Simulation summary

With PBEsol, we obtain for Zn$_2$ScGa$_3$O$_8$ (No. 166) (remark: doubtful: it includes the strain energy of another functional's geometry) a mixing enthalpy with respect to Fd$\bar{3}$m ZnGa$_2$O$_4$ and Fd$\bar{3}$m ZnSc$_2$O$_4$ of 25.94 meV per atom.